Within a hydrogen-like model (on r2SCAN's band mass), interstitial Cu in PtS [P42/m] (remark: a hydrogen-like estimate) is found to have a defect's donor level, below the conduction-band bottom of 0.04 eV and a defect's deepest level, from the nearer band edge of 0.04 eV.
Sn on Sc's site in B-type Sc2O3 [C2/m] was studied in r2SCAN, against HSE06's band edges, where its defect's donor level, below the conduction-band bottom equals 1.43 eV, its defect's acceptor level, above the valence-band top equals 3.80 eV and its defect's deepest level, from the nearer band edge equals 1.43 eV.
A Li interstitial (Li_i) in wurtzite ZnS [P63mc, no. 186] was studied in a hydrogen-like model (on r2SCAN's band mass) (remark: a hydrogen-like estimate), where its defect's donor level, below the conduction-band bottom equals 0.04 eV and its defect's deepest level, from the nearer band edge equals 0.04 eV.
A substitutional Be impurity at the Al site (BeAl) in yttrium aluminium monoclinic (Y4Al2O9) was studied in r2SCAN, against HSE06's band edges, where its defect's donor level, below the conduction-band bottom equals 4.55 eV, its defect's acceptor level, above the valence-band top equals 1.48 eV, its defect's deepest level, from the nearer band edge equals 1.48 eV, its peak of the defect's emission equals 2.83 eV and its defect's classical barrier to capture equals 1.14 eV.
A substitutional Fe impurity at the Si site (FeSi) in 2H-SiC [P63mc, no. 186] was studied in r2SCAN, against HSE06's band edges, where its defect's donor level, below the conduction-band bottom equals 2.29 eV, its defect's acceptor level, above the valence-band top equals 1.39 eV and its defect's deepest level, from the nearer band edge equals 1.39 eV.
Within r2SCAN, against HSE06's band edges, a substitutional Rh impurity at the Sn site (RhSn) in Cd2SnSiP4 [I-4, no. 82] is found to have a defect's donor level, below the conduction-band bottom of 1.18 eV, a defect's acceptor level, above the valence-band top of 1.16 eV and a defect's deepest level, from the nearer band edge of 0.80 eV.
Within r2SCAN+rVV10, against HSE06's band edges, an Ag interstitial (Ag_i) in ordered Mg0.75Cd0.25Te [P-43m, no. 215] is found to have a defect's donor level, below the conduction-band bottom of 0.15 eV and a defect's deepest level, from the nearer band edge of 0.15 eV.
A Mg interstitial (Mg_i) in BiSbTe3 [P2/m, no. 10] was studied in a hydrogen-like model (on r2SCAN+rVV10's band mass) (remark: a hydrogen-like estimate), where its defect's donor level, below the conduction-band bottom equals 0.00 eV and its defect's deepest level, from the nearer band edge equals 0.00 eV.
A N interstitial (N_i) in CuHg2AlS4 [I-4, no. 82] was studied in r2SCAN, against HSE06's band edges, where its defect's donor level, below the conduction-band bottom equals 0.51 eV and its defect's deepest level, from the nearer band edge equals 0.51 eV.
Within r2SCAN, against HSE06's band edges, a C interstitial (C_i) in Lu2Hf2O7 [C2/m, no. 12] is found to have a defect's donor level, below the conduction-band bottom of 2.61 eV, a defect's acceptor level, above the valence-band top of 3.91 eV and a defect's deepest level, from the nearer band edge of 2.61 eV.
Within a hydrogen-like model (on r2SCAN's band mass), interstitial Cu in Mg3BN3 [P63/mmc] (remark: a hydrogen-like estimate) is found to have a defect's donor level, below the conduction-band bottom of 0.07 eV.
Within r2SCAN, against HSE06's band edges, an Ag interstitial (Ag_i) in BaSn3O4 [P-62c, no. 190] is found to have a defect's donor level, below the conduction-band bottom of 0.79 eV, a defect's acceptor level, above the valence-band top of 2.10 eV and a defect's deepest level, from the nearer band edge of 0.79 eV.